Simulation summary

Crystal, Symmetry, Case, Functional, Remark, Result
Si, -, "C–H complex (C_{i}–H_{i}), charge 0, C1 symmetry, local vibrational mode: the 6th highest of 7", r2SCAN, -, squared amplitude of the normalized mass-weighted eigenvector on a Si atom 1.83 Å from the defect C 0.29; fraction of the mode's kinetic energy on a nearby Si atom (largest contribution among 3 such atoms) 0.15; mode kinetic energy fraction on the defect C 0.13; squared amplitude of the normalized mass-weighted eigenvector on a Si atom 1.91 Å from the defect C 0.11; squared amplitude of the normalized mass-weighted eigenvector on a Si atom 1.89 Å from the defect C 0.10; fraction of the mode's kinetic energy on a nearby Si atom (2nd largest contribution among 3 such atoms) 0.09
cubic HfRuSb (hafnium ruthenium antimonide), "F-43m, cubic", r2SCAN structure, r2SCAN + Boltzmann transport with a constant mean free path, this method missed its lab check, Hall carrier concentration n_H at 295 K (from the magnitude of the mean R_H) 2.87 ×10²² cm⁻³; ratio of Hall mobility to mean free path (in nm) at 295 K 2.06 cm2/V·s
C-type Dy2O3, -, "Ta atom occupying a Dy lattice site (Ta_{Dy}), on the 24d site with 6 O neighbours at a mean 2.28 Å", DD-RSH-CAM, a charge may not be stable, emission linewidth at room temperature for hole capture by the +1 charge state 0.73 eV
monoclinic InGaZnO4 (indium gallium zinc oxide), "P2/m, monoclinic", "H–O complex (H_{i}–O_{i}), with its cations ordered, in its lowest form at each charge", HSE06, not checked against measurements, "lowest of the three principal elastic dipole components, charge -1, Fermi level pinned to the VBM (positive = lattice dilation) 10.0 eV; intermediate principal value of the elastic dipole tensor (positive = expansive) for charge state -1, Fermi level at the VBM 17.6 eV; largest principal value of the elastic dipole tensor in charge state -1 with the Fermi level at the VBM (positive for lattice expansion) 20.1 eV"
Ru(0001) (clean surface), -, "reaction phenol → OPh* + H* (by O-H scission), 1.01 nm² cell", optB88-vdW//r2SCAN+rVV10, r2SCAN+rVV10 missed its lab check on barriers, activation barrier from the adsorbed state 0.39 eV; TS energy relative to separated reactants -1.84 eV
W(110) (clean surface), -, "(cyclopentadienyl)tris(dimethylamido)hafnium adsorbed on a full inhibitor layer of N,N-dimethylaniline (bound by PhNMe2 → C8H10N* + ½ H2; 2.0 per nm²), 1.48 nm² cell, gas at 10 Pa", transition-state theory on r2SCAN+rVV10, not checked against measurements; with estimated vibrations, "log10 of the fractional coverage of physisorbed or chemisorbed intact molecules in equilibrium with the gas at 250 °C, not counting reactions -7.1"
reaction RhCp(CO)2(g) + 5 O2(g) → Rh(s) + 5 CO2(g) + 2 CO(g) + 5/2 H2(g), -, -, RPBE//rev-vdW-DF2, "this method missed its lab check, putting depositions too far uphill", "electronic reaction energy ΔE_r -18.67 eV; thermodynamic driving force as ΔG of reaction at 200 °C, each gas at 1 bar -20.99 eV; thermodynamic driving force as ΔG of reaction at 300 °C, each gas at 1 bar -21.39 eV; thermodynamic driving force as ΔG of reaction at 400 °C, each gas at 1 bar -21.80 eV"
Mo(110) (clean surface), -, "MoOCl4 adsorbed on a full inhibitor layer of 3-hexyne (bound by hexyne → C6H9* + ½ H2; 3.3 per nm²), 1.54 nm² cell", r2SCAN+rVV10, "not checked against measurements; the adsorbed precursor is ionized, so this holds only at about one per cell", E_ads of the molecule (negative = bound) -1.95 eV